DFT results

Task: estimate the r²SCAN result for CeDyN2 (R-3m, rhombohedral).
Answer: net moment without the 4f moments of Dy 0.00 μB per formula unit